{"formula": "ordered BeGeAs₀.₅P₁.₅", "sg": "C2", "case": "free carriers (electrons)", "xc": "r2SCAN+SOC", "remark": "The undoped crystal's own electrons and holes change the coefficient by 10 μV/K or more up to 10¹⁸ per cm³ at 900 K, and the second set's often at heavier doping and lower temperature too. Those values hang on the gap, and on giving electrons and holes the same relaxation time. r2SCAN usually makes a gap too narrow. HSE06 gives these bands a gap of 1.44 eV", "Seebeck coefficient α for a doping density of 1e+18/cm³ at 600 K [μV/K]": -538, "Seebeck coefficient α for a doping density of 1e+19/cm³ at 600 K [μV/K]": -342, "Seebeck coefficient α for a doping density of 1e+20/cm³ at 600 K [μV/K]": -169, "Seebeck coefficient α for a doping density of 1e+21/cm³ at 600 K [μV/K]": -72}
{"formula": "C₁₂H₈FeN₁₀", "sg": "C2/m", "case": "free carriers (electrons)", "xc": "HSE06+SOC", "remark": "The electrons are so heavy that they may hop rather than move in bands, which the calculation assumes", "Seebeck coefficient α for a doping density of 1e+18/cm³ at 600 K [μV/K]": -746, "Seebeck coefficient α for a doping density of 1e+19/cm³ at 600 K [μV/K]": -548, "Seebeck coefficient α for a doping density of 1e+20/cm³ at 600 K [μV/K]": -349, "Seebeck coefficient α for a doping density of 1e+21/cm³ at 600 K [μV/K]": -146}
{"formula": "ZnAlF₅", "sg": "Immm", "case": "p-type transport", "xc": "r2SCAN+SOC", "remark": "The holes are so heavy that they may hop rather than move in bands, which the calculation assumes", "Seebeck coefficient α for a doping density of 1e+18/cm³ at 600 K [μV/K]": 835, "Seebeck coefficient α for a doping density of 1e+19/cm³ at 600 K [μV/K]": 637, "Seebeck coefficient α for a doping density of 1e+20/cm³ at 600 K [μV/K]": 439, "Seebeck coefficient α for a doping density of 1e+21/cm³ at 600 K [μV/K]": 242}
{"formula": "MgNb₂O₄", "sg": "Pbcm", "case": "p-type transport", "xc": "r2SCAN+SOC", "Seebeck coefficient α for a doping density of 1e+18/cm³ at 600 K [μV/K]": 547, "Seebeck coefficient α for a doping density of 1e+19/cm³ at 600 K [μV/K]": 350, "Seebeck coefficient α for a doping density of 1e+20/cm³ at 600 K [μV/K]": 168, "Seebeck coefficient α for a doping density of 1e+21/cm³ at 600 K [μV/K]": 53}